| Compound | Space group | Method | Remark | Result |
|---|---|---|---|---|
| Cs2Sn2BrCl5 | I4/mmm | SevenNet-0 (machine-learned potential) | without LO-TO splitting | ω_max(Γ) 242 cm-1 |
| Ga4As3P | P-43m | PBE | - | frequency of the lowest Γ-point optical mode (negative values denote imaginary frequencies) 76.93 cm-1 |